Calculated properties

With r2SCAN meta-GGA, we obtain for Fe$_{13}$Sn$_{2}$Ge (P4/mmm) a magnetic moment per atom of 2.11 μB/atom.